Calculated properties

harmonic transition-state theory on optB88-vdW//rev-vdW-DF2 gives the elementary step CF3C(O)CC(CF3)O* + * → CC(CF3)O* + CF3CO* on Ru(0001) (remark: the same calculation in rev-vdW-DF2 missed its lab check on barriers) a log10(k1/s⁻¹), forward step, T = 200 °C of 5.9, a log10(k1/s⁻¹), forward step, T = 300 °C of 7.1, a log10(k1/s⁻¹), forward step, T = 400 °C of 8.0 and a log10 kb (s⁻¹ per site, unit coverages) at 300 °C of 5.1. harmonic transition-state theory on rev-vdW-DF2 predicts that surface decomposition of AlHBr2* to AlHBr* + Br* on the Al termination of Al3Ti(110) (remark: this method missed its lab check on barriers) has a log10(k1/s⁻¹), forward step, T = 200 °C of 9.8, a log10(k1/s⁻¹), forward step, T = 300 °C of 10.3, a log10(k1/s⁻¹), forward step, T = 400 °C of 10.6, a log10 kb (s⁻¹ per site, unit coverages) at 300 °C of 12.5 and a log10 of the fraction of gas-phase collisions with the surface that lead to reaction at 300 °C of 0.0. harmonic transition-state theory on RPBE//rev-vdW-DF2 predicts that SiFN(CH3)2(ads) → N(CH3)2(ads) + SiF(ads) on Si-terminated t-WSi2(112) (remark: the surface itself rearranges) has a log10(k1/s⁻¹), forward step, T = 200 °C of 13.0, a log10(k1/s⁻¹), forward step, T = 300 °C of 13.1, a log10(k1/s⁻¹), forward step, T = 400 °C of 13.1 and a log10 kb (s⁻¹ per site, unit coverages) at 300 °C of 9.2. harmonic transition-state theory on RPBE//rev-vdW-DF2 predicts that the reaction MoO(acac)2* → MoO(acac)* + acac* on Mo(110) (acac: acetylacetonate) (remark: the barrier may be far too high, as the path may not begin at the reactant's lowest pose) has a log10(k1/s⁻¹), forward step, T = 200 °C of 11.1, a log10(k1/s⁻¹), forward step, T = 300 °C of 11.6, a log10(k1/s⁻¹), forward step, T = 400 °C of 12.0 and a log10 kb (s⁻¹ per site, unit coverages) at 300 °C of 0.6. harmonic transition-state theory on r2SCAN+rVV10//rev-vdW-DF2 predicts that the reaction Al(CH3CH(CH2)CH3)(N(CH3)2)* → Al(CH3CH(CH2)CH3)* + N(CH3)2* on Al-terminated γ-TiAl(110) (remark: the same calculation in rev-vdW-DF2 missed its lab check on barriers; the slab's lower magnetic state isn't used) has a log10(k1/s⁻¹), forward step, T = 200 °C of 4.6, a log10(k1/s⁻¹), forward step, T = 300 °C of 6.1, a log10(k1/s⁻¹), forward step, T = 400 °C of 7.2 and a log10 kb (s⁻¹ per site, unit coverages) at 300 °C of 8.1. harmonic transition-state theory on r2SCAN+rVV10//rev-vdW-DF2 predicts that CH2(ads) → CH(ads) + H(ads) on Al-terminated θ-phase CuAl2(001) (remark: the same calculation in rev-vdW-DF2 missed its lab check on barriers; the surface itself rearranges) has a log10(k1/s⁻¹), forward step, T = 200 °C of -2.0, a log10(k1/s⁻¹), forward step, T = 300 °C of 0.7, a log10(k1/s⁻¹), forward step, T = 400 °C of 2.6 and a log10 kb (s⁻¹ per site, unit coverages) at 300 °C of 4.6. harmonic transition-state theory on optB88-vdW//rev-vdW-DF2 predicts that ScI(ads) → Sc(ads) + I(ads) on mixed Al/Sc-terminated Al3Sc(111) (remark: the same calculation in rev-vdW-DF2 missed its lab check on barriers; no saddle was found on the path) has a log10(k1/s⁻¹), forward step, T = 200 °C of 3.6, a log10(k1/s⁻¹), forward step, T = 300 °C of 5.4, a log10(k1/s⁻¹), forward step, T = 400 °C of 6.6 and a log10 kb (s⁻¹ per site, unit coverages) at 300 °C of 13.0. harmonic transition-state theory on RPBE//rev-vdW-DF2 gives the reaction CH3C* + O* → CH2C* + OH* on Ir(111) a log10 of the forward rate constant in s⁻¹ at 200 °C, per site at unit coverages of -5.2, a log10 of the forward rate constant in s⁻¹ at 300 °C, per site at unit coverages of -2.0, a log10 of the forward rate constant in s⁻¹ at 400 °C, per site at unit coverages of 0.1 and a log10 kb (s⁻¹ per site, unit coverages) at 300 °C of 3.2. harmonic transition-state theory on optB88-vdW//rev-vdW-DF2 gives the dissociation of Mo(HF)(NH)F3* into Mo(NH)F3* and HF* on Mo/N-terminated β-Mo2N(001) (remark: the same calculation in rev-vdW-DF2 missed its lab check on barriers) a log10(k1/s⁻¹), forward step, T = 200 °C of 11.5, a log10(k1/s⁻¹), forward step, T = 300 °C of 11.7, a log10(k1/s⁻¹), forward step, T = 400 °C of 11.8 and a log10 kb (s⁻¹ per site, unit coverages) at 300 °C of 10.5. harmonic transition-state theory on optB88-vdW//rev-vdW-DF2 gives the reaction CHCHC* → CCHC* + H* on Rh(111) precovered with 4.0 N per nm² (1.01 nm² cell) (remark: the same calculation in rev-vdW-DF2 missed its lab check on clean surfaces' barriers; the layer rearranges into a higher form than its reference, and a lower one may exist) a log10(k1/s⁻¹), forward step, T = 200 °C of 4.0, a log10(k1/s⁻¹), forward step, T = 300 °C of 5.6, a log10(k1/s⁻¹), forward step, T = 400 °C of 6.7 and a log10 kb (s⁻¹ per site, unit coverages) at 300 °C of 10.0. harmonic transition-state theory on r2SCAN+rVV10//rev-vdW-DF2 gives the CH3CH(O)CH2NC* → CH2CH(O)CH2NC* + H* step on the Ni-terminated δ-Ni2Si(100) slab (axes b < a < c) (remark: the same calculation in rev-vdW-DF2 missed its lab check on barriers) a log10(k1/s⁻¹), forward step, T = 200 °C of 3.2, a log10(k1/s⁻¹), forward step, T = 300 °C of 5.0, a log10(k1/s⁻¹), forward step, T = 400 °C of 6.2 and a log10 kb (s⁻¹ per site, unit coverages) at 300 °C of 9.3. harmonic transition-state theory on rev-vdW-DF2 predicts that the reaction Ta(NH2)(Cp)* → Ta(Cp)* + NH2* on N-terminated ε-TaN(10-11) (remark: this method missed its lab check on barriers) has a log10(k1/s⁻¹), forward step, T = 200 °C of 7.4, a log10(k1/s⁻¹), forward step, T = 300 °C of 8.5, a log10(k1/s⁻¹), forward step, T = 400 °C of 9.2 and a log10 kb (s⁻¹ per site, unit coverages) at 300 °C of 5.1. harmonic transition-state theory on optB88-vdW//rev-vdW-DF2 predicts that the reaction O2* → 2 O* on N/Ti-terminated TiN(100) (remark: the same calculation in rev-vdW-DF2 missed its lab check on barriers; no saddle was found on the path) has a log10(k1/s⁻¹), forward step, T = 200 °C of 12.9, a log10(k1/s⁻¹), forward step, T = 300 °C of 13.0, a log10(k1/s⁻¹), forward step, T = 400 °C of 13.1, a log10 kb (s⁻¹ per site, unit coverages) at 300 °C of -15.9 and a log10 of the fraction of gas-phase collisions with the surface that lead to reaction at 300 °C of 0.0. harmonic transition-state theory on r2SCAN+rVV10//rev-vdW-DF2 predicts that the surface dissociation step CH3NH* + * → CH3N* + H* on Ni/Si-terminated NiSi(111) (remark: the same calculation in rev-vdW-DF2 missed its lab check on barriers) has a log10(k1/s⁻¹), forward step, T = 200 °C of 5.1, a log10(k1/s⁻¹), forward step, T = 300 °C of 6.3, a log10(k1/s⁻¹), forward step, T = 400 °C of 7.1 and a log10 kb (s⁻¹ per site, unit coverages) at 300 °C of 3.2. harmonic transition-state theory on r2SCAN+rVV10//rev-vdW-DF2 predicts that the reaction Al(CH3O)(CH3)* → Al(CH3O)* + CH3* on Al-terminated Al3Ta(110) (remark: the same calculation in rev-vdW-DF2 missed its lab check on barriers) has a log10(k1/s⁻¹), forward step, T = 200 °C of 0.6, a log10(k1/s⁻¹), forward step, T = 300 °C of 2.6, a log10(k1/s⁻¹), forward step, T = 400 °C of 4.0 and a log10 kb (s⁻¹ per site, unit coverages) at 300 °C of 12.1. harmonic transition-state theory on optB88-vdW//rev-vdW-DF2 predicts that the reaction MoI* + H* → Mo* + HI* on Si-terminated tetragonal MoSi2(112) (remark: the same calculation in rev-vdW-DF2 missed its lab check on barriers) has a log10 of the forward rate constant in s⁻¹ at 200 °C, per site at unit coverages of -13.7, a log10 of the forward rate constant in s⁻¹ at 300 °C, per site at unit coverages of -9.1, a log10 of the forward rate constant in s⁻¹ at 400 °C, per site at unit coverages of -5.8 and a log10 kb (s⁻¹ per site, unit coverages) at 300 °C of 12.1.